1. ScAlCO (R-3m): r2SCAN shear elastic modulus 130 GPa, elastic modulus 316 GPa